Within DFT-PBEsol, MnCaSe2 in R-3m (remark: not the ground state; without LO-TO splitting) is found to have a highest Γ-point phonon frequency of 221 cm-1.

TiZrSn2P2 in P4mm, tetragonal was studied in DFT-PBEsol (remark: without LO-TO splitting), where its highest Γ-point phonon frequency equals 300 cm-1.

L12 TiZn3 was studied in DFT-PBEsol, where its ω_max(Γ) of the simulation cell equals 264.5 cm-1 and its Hill-averaged Poisson ratio equals 0.329.

Mo2Ru3Ni in P3m1 was studied in DFT-HSE06, where its bulk modulus B_0 equals 299 GPa.